First-principles data

- LuAu in Cmcm: DFT-PBEsol phonon contribution to the resistivity at T = 300 K along the best-conducting axis 20.59 uOhm cm, maximum-to-minimum directional resistivity ratio 1.40, phonon-limited electrical resistivity at 77 K from the Ziman formula 5.04 uOhm cm, phonon-limited TCR at 300 K 0.342 % per K, Drude relaxation time at 300 K 11.2 fs, Drude plasma frequency ωp from PBEsol 4.34 eV
- LaCuAl₃ in I4mm, No. 107: DFT-PBEsol phonon contribution to the resistivity at T = 300 K along the best-conducting axis 11.79 uOhm cm, maximum-to-minimum directional resistivity ratio 1.57, phonon-limited electrical resistivity at 77 K from the Ziman formula 1.90 uOhm cm, phonon-limited TCR at 300 K 0.37 % per K, Drude relaxation time at 300 K 20.6 fs, Drude plasma frequency ωp from PBEsol 4.21 eV
- LiIrSi₄ in I4/mcm, No. 140: DFT-PBEsol phonon contribution to the resistivity at T = 300 K along the best-conducting axis 12.19 uOhm cm, maximum-to-minimum directional resistivity ratio 3.62, phonon-limited electrical resistivity at 77 K from the Ziman formula 1.58 uOhm cm, phonon-limited TCR at 300 K 0.44 % per K, Drude relaxation time at 300 K 36.7 fs, Drude plasma frequency ωp from PBEsol 2.38 eV
- Li2NiN in P-3m1: DFT-PBEsol phonon contribution to the resistivity at T = 300 K along the best-conducting axis 1.53 uOhm cm, maximum-to-minimum directional resistivity ratio 18.74, square-wire resistivity ρ (w = 8 nm, T = 300 K) 3.6 uOhm cm
- Li₂MgCd in Fm3̄m, No. 225: DFT-PBEsol phonon contribution to the resistivity at T = 300 K along the best-conducting axis 8.23 uOhm cm, maximum-to-minimum directional resistivity ratio 1.00, phonon-limited electrical resistivity at 77 K from the Ziman formula 1.34 uOhm cm, phonon-limited TCR at 300 K 0.37 % per K, Drude relaxation time at 300 K 11.4 fs, Drude plasma frequency ωp from PBEsol 7.22 eV
- Zr₃C in P6₃/mmc, No. 194: DFT-PBEsol phonon contribution to the resistivity at T = 300 K along the best-conducting axis 32.39 uOhm cm, maximum-to-minimum directional resistivity ratio 1.49, phonon-limited electrical resistivity at 77 K from the Ziman formula 6.47 uOhm cm, phonon-limited TCR at 300 K 0.37 % per K, Drude relaxation time at 300 K 14.6 fs, Drude plasma frequency ωp from PBEsol 3.03 eV
- MgRh₂Ga in Fm3̄m, No. 225: DFT-PBEsol phonon contribution to the resistivity at T = 300 K along the best-conducting axis 3.56 uOhm cm, maximum-to-minimum directional resistivity ratio 1.00, phonon-limited electrical resistivity at 77 K from the Ziman formula 0.53 uOhm cm, phonon-limited TCR at 300 K 0.37 % per K, Drude relaxation time at 300 K 39.5 fs, Drude plasma frequency ωp from PBEsol 5.91 eV
- Ca₂MgCu₂ in Immm, No. 71: DFT-PBEsol phonon contribution to the resistivity at T = 300 K along the best-conducting axis 9.42 uOhm cm, maximum-to-minimum directional resistivity ratio 1.79, square-wire resistivity ρ (w = 8 nm, T = 300 K) 19.8 uOhm cm
- Pd5InP in P4/mmm: DFT-PBEsol phonon contribution to the resistivity at T = 300 K along the best-conducting axis 8.37 uOhm cm, maximum-to-minimum directional resistivity ratio 1.68, phonon-limited electrical resistivity at 77 K from the Ziman formula 1.94 uOhm cm, phonon-limited TCR at 300 K 0.36 % per K, Drude relaxation time at 300 K 37.2 fs, Drude plasma frequency ωp from PBEsol 3.38 eV
- NaCa₃N in P6₃/mmc, No. 194: DFT-PBEsol phonon contribution to the resistivity at T = 300 K along the best-conducting axis 8.94 uOhm cm, maximum-to-minimum directional resistivity ratio 2.33, phonon-limited electrical resistivity at 77 K from the Ziman formula 2.32 uOhm cm, phonon-limited TCR at 300 K 0.37 % per K, Drude relaxation time at 300 K 30.5 fs, Drude plasma frequency ωp from PBEsol 3.34 eV
- Li₃PdH₃ in P4/mmm, No. 123: DFT-r2SCAN phonon contribution to the resistivity at T = 300 K along the best-conducting axis 10.90 uOhm cm, maximum-to-minimum directional resistivity ratio 100.15, ρph(77 K) from Ziman's formula with r2SCAN 1.10 uOhm cm, phonon-limited temperature coefficient of resistivity α (r2SCAN, 300 K) 0.583 % per K, Drude mean free time of electrons at 300 K from the r2SCAN functional 48.2 fs, r2SCAN plasma frequency 2.50 eV
- K₂SrCu in P3̄m1, No. 164: DFT-r2SCAN phonon contribution to the resistivity at T = 300 K along the best-conducting axis 6.12 uOhm cm, maximum-to-minimum directional resistivity ratio 1.67, ρph(77 K) from Ziman's formula with r2SCAN 1.46 uOhm cm, phonon-limited temperature coefficient of resistivity α (r2SCAN, 300 K) 0.344 % per K, Drude mean free time of electrons at 300 K from the r2SCAN functional 46.5 fs, r2SCAN plasma frequency 3.86 eV
- ThCo2B2C in I4/mmm: DFT-PBEsol phonon contribution to the resistivity at T = 300 K along the best-conducting axis 19.60 uOhm cm, maximum-to-minimum directional resistivity ratio 1.08, phonon-limited electrical resistivity at 77 K from the Ziman formula 2.57 uOhm cm, phonon-limited TCR at 300 K 0.42 % per K, Drude relaxation time at 300 K 21.2 fs, Drude plasma frequency ωp from PBEsol 3.34 eV
- tetragonal germanium monophosphide: DFT-r2SCAN phonon contribution to the resistivity at T = 300 K along the best-conducting axis 4.55 uOhm cm, maximum-to-minimum directional resistivity ratio 7.84, ρph(77 K) from Ziman's formula with r2SCAN 0.68 uOhm cm, phonon-limited temperature coefficient of resistivity α (r2SCAN, 300 K) 0.389 % per K, Drude mean free time of electrons at 300 K from the r2SCAN functional 11.2 fs, r2SCAN plasma frequency 8.24 eV
- YbCdPb in P63mc: DFT-r2SCAN phonon contribution to the resistivity at T = 300 K along the best-conducting axis 28.67 uOhm cm, maximum-to-minimum directional resistivity ratio 2.46, ρph(77 K) from Ziman's formula with r2SCAN 8.17 uOhm cm, phonon-limited temperature coefficient of resistivity α (r2SCAN, 300 K) 0.339 % per K, Drude mean free time of electrons at 300 K from the r2SCAN functional 27.2 fs, r2SCAN plasma frequency 2.24 eV
- Pd5Tl2Se2 in P4/mmm: DFT-r2SCAN phonon contribution to the resistivity at T = 300 K along the best-conducting axis 52.81 uOhm cm, maximum-to-minimum directional resistivity ratio 3.91, ρph(77 K) from Ziman's formula with r2SCAN 14.00 uOhm cm, phonon-limited temperature coefficient of resistivity α (r2SCAN, 300 K) 0.347 % per K, Drude mean free time of electrons at 300 K from the r2SCAN functional 8.8 fs, r2SCAN plasma frequency 2.82 eV
- aluminium (Al) in P3̄m1, No. 164: DFT-PBEsol phonon contribution to the resistivity at T = 300 K along the best-conducting axis 3.15 uOhm cm, maximum-to-minimum directional resistivity ratio 1.03, phonon-limited electrical resistivity at 77 K from the Ziman formula 0.34 uOhm cm, phonon-limited TCR at 300 K 0.39 % per K, Drude relaxation time at 300 K 12.1 fs, Drude plasma frequency ωp from PBEsol 11.23 eV; vs experiment: Al (Fm-3m): plasma energy = 14.76 eV (Drude parameter)
- HfCd in P4/nmm, No. 129: DFT-PBEsol phonon contribution to the resistivity at T = 300 K along the best-conducting axis 20.62 uOhm cm, maximum-to-minimum directional resistivity ratio 1.37, phonon-limited electrical resistivity at 77 K from the Ziman formula 4.47 uOhm cm, phonon-limited TCR at 300 K 0.35 % per K, Drude relaxation time at 300 K 9.7 fs, Drude plasma frequency ωp from PBEsol 4.73 eV
- L10 PtZn in P4/mmm: DFT-PBEsol phonon contribution to the resistivity at T = 300 K along the best-conducting axis 2.39 uOhm cm, maximum-to-minimum directional resistivity ratio 1.50, phonon-limited electrical resistivity at 77 K from the Ziman formula 0.58 uOhm cm, phonon-limited TCR at 300 K 0.35 % per K, Drude relaxation time at 300 K 28.4 fs, Drude plasma frequency ωp from PBEsol 7.49 eV
- Ba₂AcN₂ in P3̄m1, No. 164: DFT-PBEsol phonon contribution to the resistivity at T = 300 K along the best-conducting axis 76.01 uOhm cm, maximum-to-minimum directional resistivity ratio 6.41, phonon-limited electrical resistivity at 77 K from the Ziman formula 14.77 uOhm cm, phonon-limited TCR at 300 K 0.37 % per K, Drude relaxation time at 300 K 9.6 fs, Drude plasma frequency ωp from PBEsol 2.20 eV
- Pt2CdZn in Pmmm: DFT-PBEsol phonon contribution to the resistivity at T = 300 K along the best-conducting axis 2.68 uOhm cm, maximum-to-minimum directional resistivity ratio 1.87, phonon-limited electrical resistivity at 77 K from the Ziman formula 0.73 uOhm cm, phonon-limited TCR at 300 K 0.35 % per K, Drude relaxation time at 300 K 27.9 fs, Drude plasma frequency ωp from PBEsol 6.91 eV
- KGaAl in P4/nmm: DFT-PBEsol phonon contribution to the resistivity at T = 300 K along the best-conducting axis 33.96 uOhm cm, maximum-to-minimum directional resistivity ratio 6.82, phonon-limited electrical resistivity at 77 K from the Ziman formula 9.67 uOhm cm, phonon-limited TCR at 300 K 0.35 % per K, Drude relaxation time at 300 K 5.5 fs, Drude plasma frequency ωp from PBEsol 4.34 eV
- BaGa₃Sn in I4mm, No. 107: DFT-r2SCAN phonon contribution to the resistivity at T = 300 K along the best-conducting axis 14.41 uOhm cm, maximum-to-minimum directional resistivity ratio 8.07, ρph(77 K) from Ziman's formula with r2SCAN 4.13 uOhm cm, phonon-limited temperature coefficient of resistivity α (r2SCAN, 300 K) 0.346 % per K, Drude mean free time of electrons at 300 K from the r2SCAN functional 10.4 fs, r2SCAN plasma frequency 4.80 eV
- hafnium monosilicide (HfSi) in Cmcm, No. 63: DFT-PBEsol phonon contribution to the resistivity at T = 300 K along the best-conducting axis 9.99 uOhm cm, maximum-to-minimum directional resistivity ratio 1.25, phonon-limited electrical resistivity at 77 K from the Ziman formula 1.49 uOhm cm, phonon-limited TCR at 300 K 0.39 % per K, Drude relaxation time at 300 K 29.0 fs, Drude plasma frequency ωp from PBEsol 3.84 eV